When Ca$_{2}$SbBr (C2/c, monoclinic) is calculated with r2SCAN+rVV10, the volume is 31.0 A^3/atom.

We ran r2SCAN+rVV10 on Bi$_{2}$Sb$_{2}$S$_{3}$ (R$\bar{3}$m, rhombohedral) and found that its volume is 27.7 A^3/atom.

We ran DFT (r2SCAN) on Ni$_{14}$NbSi (P4/mmm, tetragonal) and found that its volume is 10.9 A^3/atom.

When LiCa2YSe4 (P2/m) is calculated with DFT (r2SCAN), the volume is 24.7 A^3/atom.

When SrRh2SiAs (I4mm) is calculated with DFT (r2SCAN), the volume is 18.5 A^3/atom.

When ZnPtGe (F$\bar{4}$3m, cubic) is calculated with DFT (r2SCAN), the volume is 17.3 A^3/atom.

When SnF$_{3}$ (P4$_{2}$/mcm, tetragonal) is calculated with DFT (r2SCAN), the volume is 14.7 A^3/atom.

When Rh$_{4}$MgLa$_{2}$P$_{3}$ (P$\bar{4}$m2, tetragonal) is calculated with DFT (r2SCAN), the volume is 17.4 A^3/atom.

When GaPtZr (P$\bar{6}$2m, hexagonal) is calculated with DFT (r2SCAN), the volume is 17.6 A^3/atom.

We ran DFT (r2SCAN) on BaSi$_{7}$P$_{10}$ (P1, triclinic) and found that its volume is 20.7 A^3/atom.

We ran DFT (r2SCAN) on Co3Si (P63/mmc) and found that its volume is 10.6 A^3/atom.

We ran DFT (r2SCAN) on Pt2As2O7 (Fd-3m) and found that its volume is 11.3 A^3/atom.